Calculated properties

## Fe2Al13 (P-1), (023) surface
r²SCAN results
surface formation energy: 0.98 J/m²

## rhombohedral HfNbC2 (R-3m), (10-14) surface
r2SCAN+rVV10 results
surface formation energy: 1.98 J/m²

## orthorhombic Mg4(CN2)N2 (Pnma), (103) surface
r²SCAN results
remark: perhaps lowered by a distortion
surface formation energy: 1.33 J/m²

## tetragonal NiRhP (P4/nmm), (211) surface, spin polarisation off
r²SCAN results
surface formation energy: 1.79 J/m²